When Co_Hf in monoclinic HfO2 (P2_1/c) (charge -1, spin 2, about C1 symmetry, nucleus: Hf with 7 O at 2.04 to 2.26 Å, 3.81 Å from the atom with the most spin) is calculated with HSE06 (remark: hardly checked against measurements for such a metal; the isotropic part lacks core polarization), the ¹⁷⁷Hf A-tensor eigenvalue of smallest magnitude is 5.60 MHz, the ¹⁷⁷Hf principal hyperfine coupling constant (middle by magnitude) is 5.65 MHz and the principal component of A(¹⁷⁷Hf) with the largest absolute value is 7.20 MHz.
When Ga_Hf in ordered Hf0.5Zr0.5O2 (Pc) (polar orthorhombic phase, Hf and Zr in alternate (001) planes, charge +1, spin 1, about C1 symmetry, nucleus: Hf with 7 O at 2.02 to 2.23 Å, 3.76 Å from the atom with the most spin) is calculated with HSE06 (remark: a lower, rearranged state exists; the isotropic part lacks core polarization), the ¹⁷⁷Hf A-tensor eigenvalue of smallest magnitude is -12.3 MHz, the ¹⁷⁷Hf principal hyperfine coupling constant (middle by magnitude) is -12.8 MHz and the principal component of A(¹⁷⁷Hf) with the largest absolute value is -13.5 MHz.
When Al_Si in HfSiO4 (I4_1/amd) (charge +1, spin 1, about C2 symmetry, nucleus: Hf with 8 O at 2.05 to 2.29 Å, 2.19 Å from the atom with the most spin, mean of 2 alike) is calculated with HSE06 (remark: a lower, rearranged state exists; the isotropic part lacks core polarization), the ¹⁷⁷Hf A-tensor eigenvalue of smallest magnitude is -6.67 MHz, the ¹⁷⁷Hf principal hyperfine coupling constant (middle by magnitude) is -6.86 MHz and the principal component of A(¹⁷⁷Hf) with the largest absolute value is -7.87 MHz.